First-principles data

At the r²SCAN+rVV10 level, one NO molecule on free-standing monolayer h-BN with a triangular nine-atom hole (six B and three N) whose 9 rim atoms each carry one H (in its physisorption well on the way out) shows a shortest O(molecule)–H(sheet) distance of 2.65 Å, a N-O bond length in the molecule of 1.161 Å, a greatest distance by which a membrane atom is displaced of 0.07 Å and a net magnetic moment of 1 Bohr magnetons.